DFT results

Task: estimate the LDA result for Al substituting for Si (site 1 of 5) in GeSi5N8 (Pm) (20% Al) (remark: doubtful).
Answer: net spin moment of the cell 0.122 μB and largest spin moment on one atom 0.116 μB

Q: What does PBE+D3 give for a V_Si[0] center in SnSiO4 (C2221) (24-atom cell)?
A: The net spin moment of the cell is 4 μB and the largest spin moment on one atom is 0.639 μB.

Q: What does PBE give for a V_Ge[0] center (site 6 of 11) in Ge11Si (P3m1) (48-atom cell) (remark: doubtful: the moment doesn't fit the electron count, so bands are partly filled on this k-mesh)?
A: The net spin moment of the cell is 0.666 μB and the largest spin moment on one atom is 0.053 μB.

Q: What does PBE0 give for a La_i[0] center in hexagonal La2O3 (30-atom cell) (remark: doubtful)?
A: The net spin moment of the cell is 0.000 μB and the largest spin moment on one atom is 0.000 μB.

Q: What does PBE give for a Bi_Te center (3-fold site) in a sheet of GeSb2Se2Te2 (1 in 8) (remark: doubtful: the moment doesn't fit the electron count, so bands are partly filled on this k-mesh)?
A: The net spin moment of the cell is 0.788 μB and the largest spin moment on one atom is 0.061 μB.

Task: estimate the PBEsol result for a neutral As vacancy in NaMnAs (P4/nmm) (24-atom cell) (remark: doubtful).
Answer: net spin moment of the cell 0.007 μB and largest spin moment on one atom 3.393 μB

Task: estimate the PBEsol result for I substituting for Se in MnSe (R-3m) (1 in 14) (remark: doubtful).
Answer: net spin moment of the cell 0.001 μB and largest spin moment on one atom 3.944 μB

Q: What does HSEsol give for As substituting for Se (site 2 of 4) in WSSe (P3m1) (1 in 12) (remark: doubtful)?
A: The net spin moment of the cell is 0.500 μB and the largest spin moment on one atom is 0.089 μB.